Computed values

r²SCAN+rVV10 gives monolayer ZrS2 on a polar monolayer of CuGaP2Se6 (√3×√3 on 1×1 cells, rotated by 30°, the polar layer strained to fit, the polar layer's dipole towards ZrS2, which lies on its side with the Cu) (remark: not checked against measurements) a computed energy gap of 0.51 eV.
ωB97X-D3(BJ) predicts that the product complex of the gas-phase protolysis ScCp2Cl + HCl → ScCpCl2 + CpH (2S+1 = 1) has a Sc–C distance (bond broken in the reaction) of 2.76 Å, a MBO of the Sc–C bond that breaks in the reaction of 0.63, a H–Cl distance (bond broken in the reaction) of 3.08 Å, a MBO of the H–Cl bond that breaks in the reaction of 0.00, a Sc-Cl bond distance (bond that forms during the reaction) of 2.35 Å and a Sc–Cl Mayer BO (bond made in the reaction) of 0.98.
HSE06//r²SCAN+rVV10 predicts that initially bare 4H-SiC(11-20) after adsorption of 29.8 F per nm² (1.07 nm² supercell) (remark: a rebuilt layer, which a real surface needn't reach; r2SCAN+rVV10 missed its lab check on level shifts) has a valence-band maximum (VBM) of the upper half-slab on the absolute vacuum scale of -6.82 eV and a LUMO level of the upper half of the slab relative to vacuum of -4.91 eV.
rev-vdW-DF2 gives the reaction NiCp(NO)* → Ni(NO)* + (Cp)* on Ni/Si-terminated NiSi(111) precovered with 5.2 CH3 per nm² (supercell area of 1.16 nm²) (remark: this method missed its lab check on clean surfaces' barriers; the layer rearranges into a higher form than its reference, and a lower one may exist; an adsorbed state may be short-lived; a lower path may have been missed) an Ea from the adsorbed reactant of 1.81 eV.
PBEsol on r²SCAN geometries gives amorphous As2Se3 with one added Rh atom (ground-state site in each structural model, averaged over models) (remark: not checked against measurements; a learned potential made the glass; the guest binds to a flaw of the glass in some cells) a transition level ε(3+/+) measured from the VBM of 0.12 eV and a transition level ε(+/-) measured from the VBM of 0.46 eV.
DD-PBE0 on HSE06 geometries predicts that Ge on Al's site next to Si on Al's site in wurtzite AlN (P63mc) (charge +1, spin 1/2, about Cs symmetry, nucleus: Al with 4 N at 1.88 to 1.90 Å, 6.21 Å from the atom with the most spin, mean of 2 alike) (remark: this charge is never the stable one; rough, as it's sensitive to the k-mesh; the isotropic part lacks core polarization) has an isotropic hyperfine parameter a for ²⁷Al of 9.41 MHz and an axial part b of the aluminum-27 hyperfine interaction (A∥ = A_iso + 2b) of 0.18 MHz.
PBEsol predicts that Ga on Sc's site next to a vacancy of Sc in cubic Sc2O3 (Ia-3) (in the lowest form on its migration path) (remark: a rival form or path lies close; not checked against measurements) has a minimum eigenvalue of the elastic dipole tensor P(q = -3), electron chemical potential at the VBM (positive for a defect that expands the host) of 4.3 eV, a middle eigenvalue of the elastic dipole tensor, charge state -3, EF at the valence band maximum (positive for lattice expansion) of 4.8 eV and a maximum principal elastic dipole, charge -3, EF − E_VBM = 0 (positive for expansion) of 10.1 eV.
r²SCAN+rVV10 gives mixed Br/F-terminated Si(100)-(2×1), made from the one-Br-per-dimer-atom surface by replacing 6.8 Br per nm² with F (1.18 nm² supercell) (remark: from a provisional projection) an initial mean ICOHP of intact Si–Si backbonds, surface Si later bonded to 1 added F of -5.28 eV and an ICOHP_avg,after of retained Si–Si back bonds for surface Si coordinated by 1 added F of -5.50 eV.
r²SCAN+rVV10 on r²SCAN geometries predicts that mode I cleavage on (111) in BeTe (F-43m) (fracture surfaces ending in Be and Te layers respectively, originally 2.45 Å apart) (remark: not checked against measurements; may depend on the slab's thickness) has an ideal work of separation to form two surfaces relaxed with (1×1) periodicity of 2.62 J m⁻² and a rigid decohesion energy (sum over both surfaces, no relaxation) of 2.81 J m⁻².
r²SCAN+rVV10//rev-vdW-DF2 predicts that the reaction RhCl(CO)2* → Rh(CO)2* + Cl* on Rh(211) precovered with 7.5 CO per nm² (1.07 nm² cell) (remark: the same calculation in rev-vdW-DF2 missed its lab check on clean surfaces' barriers; any barrier to entering the layer is left out; the slab's lower magnetic state isn't used) has an ETS relative to the gas-phase reactant of -3.37 eV.
rev-vdW-DF2 gives the band of the symmetric C-H stretch of CH3 bonded to Si (3 modes per cell) at the reacting site after the step O-H* + SiMe3(NMe2) → O-SiMe3* + HNMe2 on hydroxylated hexagonal La2O3(0001), with 10.0 OH per nm² (1.2 nm² cell) (remark: not checked against measurements; one of several forms of this termination; the product may have lower forms) an out-of-plane IR intensity per cell of 2.5 km/mol.
r2SCAN predicts that (Si2O)≡Si• + H near the interface of Al2O3/SiO2 on Si(001) (in the silicon, 0.6 Å away from interface 1 with SiO2, top (001) face) (remark: one site in one model; a lower structure may be missing; the same calculation in HSE06 missed its lab check) has a hydrogen binding energy (positive when bound, relative to the free atom) for a charge-conserving reaction at q = 0 of 3.65 eV, a H detachment energy to a free atom (electron chemical potential at the Si valence band top, positive if bound) of 3.65 eV, a binding energy relative to an isolated H atom with the Fermi level at Si midgap (positive = bound) of 3.65 eV and a H binding energy with respect to the isolated atom, Fermi energy at the conduction-band edge of Si (positive if binding is favourable) of 3.65 eV.
optB88-vdW//rev-vdW-DF2 predicts that the reaction CH3C(CH2)CH2* → tmm* + H* on Al/Ru-terminated RuAl(110) (tmm: trimethylenemethane) (remark: not checked against measurements) has a ΔE_rxn (species adsorbed separately) of -0.08 eV.
r²SCAN+rVV10 on r²SCAN geometries predicts that an Mo atom added to borophosphosilicate glass (3 B : 2 P : 14 Si) (+1 charge state, Fermi level at the middle of the gap, averaged over supercells using the most stable site in each) (remark: not checked against measurements; the glass is a bond-switching model) has an E_sol (ref. bulk Mo) of 3.25 eV and a solution energy relative to an isolated Mo atom of -2.74 eV.
optB88-vdW//rev-vdW-DF2 predicts that the SiCl* + H* → HCl* + Si* step on the Co/Si-terminated (110) facet of CoSi2 (remark: the same calculation in rev-vdW-DF2 missed its lab check) has an energy barrier measured from the isolated adsorbed reactants of 1.94 eV.
RPBE on r²SCAN geometries predicts that Fe migration by the vacancy mechanism in Ru2Al3 (I4/mmm) (on Al's site, paired with a vacancy of Al) (remark: not checked against measurements) has an impurity–vacancy binding energy (positive if attractive) of 0.13 eV.
HISS predicts that B on Si's site with added H near the interface of pseudomorphic Si0.75Ge0.25 on Si(001) (at a depth of 7.5 Å in the Si from interface 1) (remark: one site in one model; one charge is only metastable; the passivant doesn't stay bonded at the defect; the same calculation in HSE06 missed its lab check) has a defect transition level (0/-1) above EV of Si0.75Ge0.25 of 2.09 eV and a defect transition level (0/-2) above EV of Si0.75Ge0.25 of 1.39 eV.
HSE06 gives a near-interface O_i at the GaN(0001)/Al2O3 interface (5.4 Å into the GaN from interface 2, the N face, (000-1), of GaN against Al2O3, bonded to 4 Ga at charge +2, bonded to 2 Ga + 1 N at charge 0) (remark: one site in one model; shallow levels aren't counted; includes a wider rearrangement of the stack; the defect moves or rebonds away from this site) an energetically favoured charge state with EF at the top of the GaN valence band of 2 e and a stable charge state for the Fermi level at the GaN conduction band minimum of 0.00 e.
r²SCAN+rVV10 predicts that the band of the Si-O stretch of OH bonded to Si (mixed with the motion of the slab's own bonds; the higher in wavenumber of 2 such; 3 modes per cell) at the reacting site before the step O-Hf(C5H5)2Cl* + H2O → O-Hf(C5H5)2(OH)* + HCl (earlier: HfCp2Cl2 binds at O-H and loses Cl as HCl) on Q³ α-cristobalite SiO2(101) surface (4.9 SiOH nm⁻²) (1.6 nm² surface cell) (remark: not checked against measurements) has an out-of-plane IR intensity per cell of 80 km/mol.
HSE06 ΔSCF on r²SCAN+rVV10 geometries gives an O atom (in C2H7OSn; bonded to H and Sn; accepting an H bond from O, donating an H bond to O) of the adsorbed product of the step O-SnMe3* + H2O → O-SnMe2(OH)* + CH4 (earlier: SnMe4 binds at O-H and loses Me as CH4) on InGaZnO4 (amorphous, 6.9 surface OH per nm²) (surface concentration Γ = 0.86 nm⁻²) (remark: not checked against measurements; one small patch, and a learned potential made the glass; the surface is metastable, as it has a lower form; the product may have lower forms) an O 1s core-level shift with respect to O bound to 2 H atoms in gaseous H2O of -3.78 eV.
r2SCAN gives a Ga atom (bonded to 4 O at 1.84 to 1.92 Å) in amorphous gallium-zinc oxide (2:1 Ga:Zn) (quenched structure 5, no defects) (remark: such values missed their lab check; a learned potential made the glass) a NQCC C_Q for Ga-71 of -12.9 MHz and a ηQ of 0.82.
PBEsol on r²SCAN geometries gives amorphous TiN with one added Au atom (starting positions at the largest voids, after relaxation, mean over sites) (remark: not checked against measurements; a learned potential made the glass; an estimate, as the glass settled further at some sites; the glass settled further at some sites) an E_sol (ref. bulk Au) of 1.41 eV.
HISS predicts that Ag on Ge's site in rutile GeO2 (P42/mnm) (net spin 1 μB at charge 0 and 2 μB at charge -1) (remark: such barriers missed their lab check, and real ones can be far lower) has a classical activation energy for electron capture at charge 0, from the CC diagram of 0.96 eV, an activation barrier for capture of an electron at charge 0, Marcus model of 1.23 eV and an activation barrier for capture of a hole at charge -1, Marcus model of 0.13 eV.
DD-PBE0 on HSE06 geometries predicts that Ag on Ti's site in rutile TiO2 (P42/mnm) (charge 0, spin 1/2, about D2h symmetry, nucleus: O with 2 Ti at 1.92 to 2.01 Å and 1 Ag at 2.01 Å, 2.01 Å from the atom with the most spin, mean of 4 alike) (remark: this charge is never the stable one) has an isotropic part of the ¹⁷O hyperfine tensor of -11.7 MHz, an anisotropic ¹⁷O hyperfine coupling constant b (A∥ = a + 2b) of -6.39 MHz, a nuclear quadrupole coupling constant of ¹⁷O of -8.28 MHz and a N↑ − N↓ in the atom's Voronoi cell of 0.036 electrons.
LAK on r²SCAN geometries predicts that a metal with a share of the trapped electrons at interstitial H (charge -1; with two electrons trapped on metals) in amorphous multicomponent oxide with In, Ga and Zn cations in a mole ratio of 1:4:1 (remark: such values missed their lab check; a learned potential made the glass; some sites may ionize in a larger cell; some sites include a lasting rearrangement of the glass; most sites are probably less stable than at charge +1) has a mean absolute ⁶⁷Zn quadrupolar coupling constant C_Q over 6 sites where that atom is Zn of 18.7 MHz, a ⁶⁷Zn C_Q magnitude (min of 6 Zn sites) of 9.0 MHz, a maximum magnitude of the ⁶⁷Zn quadrupolar coupling constant C_Q over 6 sites where that atom is Zn of 26.0 MHz and a 1σ scatter of absolute ⁶⁷Zn C_Q values over 6 sites occupied by Zn of 7.0 MHz.
r2SCAN gives oxygen trapped by the tantalum vacancy in Ta2C (P-3m1) (5 Ta and 1 C around the O atom, C of the host moved out of lattice position) (remark: rough, from a coarse k-mesh) a relaxation volume ΔV_rel of -1.0 Å³.
HSE06 predicts that a C vacancy near the interface of SiO2 on 4H-SiC(1-100) (2.1 Å into the 4H-SiC from interface 2, at a site bonded to 4 Si) (remark: one site in one model; this method missed its lab check) has a 0/-1 trap level above the valence band edge of 4H-SiC of 2.63 eV, an E_CBM − ε(0/-1) in 4H-SiC of 0.51 eV, an E(0/-1) − EV, with EV of amorphous SiO2 of 5.12 eV, a trap level (0/-1) below EC of a-SiO2 of 2.35 eV, a -1/-2 trap level above the valence band edge of 4H-SiC of 2.90 eV and an E_CBM − ε(-1/-2) in 4H-SiC of 0.23 eV.
r2SCAN gives the hcp Ru Σ13 (31-40)[0001] symmetric tilt grain boundary containing Sn (solute concentration at the boundary of 1 atom/0.83 nm²) (remark: only its sign was checked against measurements; the host has moments that may be an artifact) a Rice-Wang strengthening energy per solute atom (positive = strengthening, negative = embrittling), solute in its most stable site on either fracture surface of -1.82 eV and a change in the Griffith work of interfacial separation due to the solute (most stable site on either fracture surface) of -0.35 J m⁻².
a mean-field microkinetic model on optB88-vdW//rev-vdW-DF2 (worse than guessing on published processes) predicts that thermal ALD of TiSi2 on Si/Ti-terminated C54-TiSi2(131) (axes a < b < c) from Ti(N(CH3)2)3Cp, then SiH3Cl (doses: 10 Pa for 2 s then 100 Pa for 10 s, with 5 s purges) (remark: this model missed its lab check; the precursor already loosens a ligand as it lands; the model has no sink for the precursor's carbon, so any that stays limits growth; saturation is unsure, as dense layers rebuild the surface; no growth of TiSi2, with solid SiC favoured; that may be false, as this functional puts deposition too far uphill) has a net Si deposition per ALD cycle at 400 °C of 0.00 atoms/nm² and a net Ti deposition per ALD cycle at 400 °C of 0.00 atoms/nm².
HSE06 ΔSCF on r²SCAN+rVV10 geometries gives an N atom (in C6H6N; bonded to H and C, and to Si of the surface) of reacted aniline (split into C6H6N (on Si) and H (on N)) on bare (10-10) β-Si3N4 (surface concentration Γ = 0.76 nm⁻²) (remark: not checked against measurements; other products may be lower) a N 1s binding energy shift relative to N bonded to 2 H and C in gas-phase aniline of -0.17 eV.
rev-vdW-DF2 predicts that TaF4 adsorbed on the C2H5-precovered Al-terminated Al3Ta(110) surface (2.9 C2H5/nm²) (supercell area of 1.4 nm²) has a net QTAIM charge on the adsorbate of -1.81 e, a work function change upon adsorption, ΔΦ of -0.03 eV and a largest harmonic frequency of the adsorbed species of 474 cm⁻¹.
r²SCAN ΔSCF gives the nearest metal to an H on metal at an O vacancy holding one H (charge +1) in amorphous In-Ga oxide (In:Ga = 1:2) (remark: not checked against measurements; a learned potential made the glass; without the cell's charged background, about 0.2 eV higher per unit of positive charge; some sites aren't minima in HSE06; some sites include a lasting rearrangement of the glass) an average Ga 2p chemical shift at 21 gallium sites from the mean gallium binding energy in the defect-free film of 0.12 eV, a Ga 2p BE shift vs. the defect-free film's Ga mean (lowest of 21 Ga sites) of -0.46 eV, a Ga 2p core-level binding energy shift relative to the Ga average in the defect-free film (maximum over 21 sites where the atom is Ga) of 0.45 eV, a site-averaged gallium 2p core-electron binding energy shift (ΔCEBE) for the 13 sites bonded to 3 oxygen and 1 hydrogen atoms, relative to the gallium mean in the defect-free film of 0.11 eV and a site-averaged gallium 2p core-electron binding energy shift (ΔCEBE) for the 8 sites bonded to 4 oxygen and 1 hydrogen atoms, relative to the gallium mean in the defect-free film of 0.14 eV.